First-principles data

Calculations on a neutral Se vacancy (site 5 of 7) in Hf3ZrSe7Te (P3m1) (36-atom cell) with vdW-DF-cx yield a density of states within about 0.4 eV of the Fermi energy of 0.329 states/eV per atom.
With optB88-vdW, we obtain for InPd2SnBi (C2/m, no. 12) a volume per atom of 23.8 Å³ per atom.
With r2SCAN+SOC, we obtain for Ga substituting for Al in L12 TiAl3 (Pm-3m) (1 in 48) (remark: doubtful: it includes the strain energy of another functional's geometry) a ΔE_sub of 0.06 eV.
With DFT (PBEsol), we obtain for a neutral Cu vacancy in Ba2AgCu (R3m) (28-atom cell) a density of states within about 0.4 eV of the Fermi energy of 0.793 states/eV per atom.
Calculations on a (11-20) film of Sc2AsSe (about 10 Å thick ({110} on the underlying cubic axes), with Bi for the outermost Sc) with r2SCAN meta-GGA yield a calculated energy band gap of 0.00 eV.
With DFT (PBEsol), we obtain for PtAuCuIn (I-4m2, no. 119) a lowest ω_opt(Γ) (< 0 if imaginary) of 66.80 1/cm.
With mBEEF, we obtain for a Th2N2Se(11-20) slab (P-3m1, no. 164) (slab thickness = 8.0 Å) a calculated direct gap E_g,dir of 1.996 eV.
Calculations on Ba2Au2Sn (C2/m, no. 12) with HSE06 hybrid DFT yield a calculated energy band gap of 0.00 eV.
With HSE06 hybrid DFT, we obtain for Ga substituting for Zn (Ga_{Zn}) in ordered Mg0.5Hg0.25Zn0.25Te (P-4m2, no. 115) (1 out of 4) a calculated energy gap between occupied and unoccupied states of 0.000 eV.
With r2SCAN meta-GGA, we obtain for Co3Pt2Ni4 (C2/m, no. 12) a density of states within about 0.2 eV of the Fermi energy of 0.950 states/eV per atom, a spin polarisation near the Fermi level of -71.50 % and a maximum atom-resolved spin moment of 1.976 Bohr magnetons.
Calculations on Cu substituting for Rh (site 2 of 2) in VRh6Al (P4/mmm) (1 in 24) with r2SCAN meta-GGA yield a density of states within about 0.4 eV of the Fermi energy of 0.770 states/eV per atom.
Calculations on a Heusler MnPd2Sn(110) slab (slab thickness = 4.5 Å) with HSE06 hybrid DFT yield a magnetic moment of 1.22 μB per atom.
With HSE06 hybrid DFT, we obtain for Sb substituting for Se (Sb_{Se}) (site 4 of 5) in ordered Sn0.5Ge0.5S0.375Se0.625 (Pm, no. 6) (1 out of 10) (remark: doubtful: it includes the strain energy of another functional's geometry) a ΔE_sub of 1.87 eV.
Calculations on a neutral C-site vacancy (V_{C}) in K2MgC2O6 (R-3m, no. 166) (44-atom simulation cell) with r2SCAN meta-GGA yield a mean radial displacement of the defect's first coordination shell (positive outward) of -0.081 Å and a greatest distance moved by any host atom of 0.260 Å.
With PET-OMat-S (machine-learned potential), we obtain for TiIrGa5 (P4/mmm, no. 123) a formation energy of -0.37 eV/atom.
Calculations on the (110) surface of ZrTa2Nb3 (P4/mmm) (7.0 Å film) with r2SCAN+SOC (remark: doubtful: it includes the strain energy of another functional's geometry) yield a γ_surf of 2.14 J/m^2.